Simulation summary

compound & symmetry & functional & C44 [GPa] & ν (Hill average) & polycrystalline longitudinal sound velocity [km/s] & transverse sound velocity v_t of the polycrystalline aggregate [km/s] & Θ_D (elastic) [K] \\
\hline
MgTaPt2 & P4/mmm & PET-OMat-S (machine-learned potential) & 104.5 & 0.277 & 4.127 & 2.291 & 300.4 \\